PET-OMAD-S (machine-learned potential) run on ordered In0.8Ga0.2Sb [Imm2], under biaxial strain of -1.2% in the (001) plane finished: total energy per atom referenced to zero strain = 1.772 meV atom⁻¹, ⟨σ∥⟩ (tension positive) = -0.714 GPa
PET-OMat-S (machine-learned potential) run on CoVO3 [R-3] finished: V/N = 10 Å³ per atom